Simulation summary

* hydroxylated m-HfO2(-111) with 2.3 terminal OH, 2.3 bridging OH and 2.3 H2O per nm², surface O atom (bonded to 3 Hf, and to Zr of the adsorbate; 1.4 Å below the adsorbate-free surface's top heavy atom) beside the adsorbed product of the step O-H* + Zr(NMe2)4 → O-Zr(NMe2)3* + HNMe2, areal coverage of 0.76 per square nanometer: PBEsol ΔSCF on r2SCAN+rVV10 geometries (remark: its lab check passed, but had no case like this; the product may have lower forms) O 1s binding energy (referenced to the vacuum level of the adsorbate-free surface, calibrated to one measured line) 534.83 eV, O 1s chemical shift referenced to the substrate's own O 1s line -0.06 eV